- Al_Si substitution at a Si dangling bond backed by two C and one N, near the interface of nitridated SiO<sub>2</sub> on 4H-SiC(11-20), 0.7 Å on the 4H-SiC side of interface 2: HISS (remark: one site in one model; one charge is only metastable; the same calculation in HSE06 missed its lab check) transition level above valence band of 4H-SiC (+1/0) -1.32 eV